DFT results

HSE06 gives GaAl3In2As4Sb2 (space group #1) a calculated VBM–CBM gap of 1.36 eV.

r²SCAN+SOC gives neutral antisite Ir on the Ga sublattice in GaZn2Ir2 (space group #127) (vs. pure elements, 30 atoms/cell) (remark: doubtful: it includes the strain energy of another functional's geometry) a formation energy E_f of 2.07 eV.

HSE06 gives a (0001)-oriented InAg4 surface (space group #166) (11.7 Å thick film) (remark: doubtful) an electronic DOS in a window of about ±0.2 eV centered on the Fermi energy of 0.266 states/eV per atom.

BEEF-vdW predicts that Ag5LiY4La2 (space group #139) has an electronic DOS in a window of about ±0.4 eV centered on the Fermi energy of 1.050 states/eV per atom and an energy relative to the composition-weighted average of LaY2Ag3 and LaY2Li3 in their P4/mmm forms of -7.692 meV per atom.

HISS predicts that neutral interstitial C in Al8CoSc2 (space group #123) (supercell of 33 atoms) has an electronic DOS in a window of about ±0.4 eV centered on the Fermi energy of 0.227 states/eV per atom.

r²SCAN gives CoAc4Cl5 (space group #71) a volume per atom of 31.3 Å³/atom.

r²SCAN gives a (100)-oriented Mn2LaSiN surface (space group #63) (7.6 Å thick film) (remark: not the ground state) an electronic DOS in a window of about ±0.2 eV centered on the Fermi energy of 0.504 states/eV per atom, a spin polarisation of the electronic states near the Fermi level of -20.00 % and a largest atomic spin magnetic moment of 3.069 Bohr magnetons.

HSE06 predicts that neutral antisite Sn on the Hf sublattice (13-fold site) in Sn2RhHf6 (space group #189) (vs. pure elements, 27 atoms/cell) (remark: doubtful: it includes the strain energy of another functional's geometry) has a formation energy E_f of 1.32 eV.

PBEsol gives SnY (space group #11) an electronic DOS in a window of about ±0.4 eV centered on the Fermi energy of 0.561 states/eV per atom, a shear modulus (VRH average) of 37.17 GPa, an E_Hill of 95.11 GPa, a Poisson's ratio ν_H in the Hill approximation of 0.279, a polycrystalline longitudinal elastic wave velocity v_l of 4.327 km s⁻¹ and a polycrystalline transverse sound velocity of 2.394 km s⁻¹.

r²SCAN predicts that neutral antisite Ca on the Ba sublattice in Sn4Au3CaBa2 (space group #115) (vs. pure elements, 30 atoms/cell) has a formation energy E_f of 0.73 eV.

PBEsol predicts that the (010) surface of NbW4Mo (space group Amm2) (7.9 Å film) has a surface energy σ of 3.97 J/m2.

HISS gives the (010) surface of MnPt2Zn8 (space group Immm) (10.5 Å film) (remark: not the ground state; doubtful: it includes the strain energy of another functional's geometry) a surface energy σ of 0.82 J/m2.